First-principles data

According to hybrid DFT (HSE06), manganese at the titanium position (Mn_Ti) in tetragonal PbTiO3 (P4mm, tetragonal) has a nearest-neighbour Mn–O distance, charge state -3 of 2.02 Å and a Mn off-site displacement, q = -3 of 0.18 Å.